Q: What does DD-PBE0 on HSE06 geometries give for the As-N pair (As_Ge–N_O) in rutile germanium(IV) oxide (space group P42/mnm, tetragonal) (Q = +1, S = 1/2, point group ~Cs)?
A: The summed spin population Σρ(As) is -0.01 electrons, the summed spin population Σρ(Ge) is -0.01 electrons, the summed spin population Σρ(N) is 0.89 electrons and the summed spin population Σρ(O) is 0.13 electrons.

Task: estimate the HSE06 hybrid DFT result for the Si-vacancy pair (Si_Ga–V_As) in zinc-blende gallium monoarsenide (space group F-43m, cubic) (Q = +1, S = 1/2, point group ~Cs) (remark: this charge is never the stable one).
Answer: summed spin population Σρ(As) 0.33 electrons, summed spin population Σρ(Ga) 0.24 electrons and summed spin population Σρ(Si) 0.43 electrons